Pt2NiZn (I4/mmm), spins alternating (110) planes | AM05 (remark: doubtful: it includes the strain energy of another functional's geometry) | total energy minus that of the run with ferromagnetic starting moments 4.50 meV per Ni atom
α-molybdenum monoboride | DFT (PBEsol) | near-Fermi-level density of states (DOS, window half-width ≈ 0.2 eV) 0.326 states/eV per atom
Rb3ClBr2 (P-3m1) | GW (G0W0@HSE06) | theoretical energy band gap 7.46 eV
americium disulfide (AmS$_{2}$) (#11) | DFT-LDA (remark: not the ground state) | net magnetization 0.00 μB per atom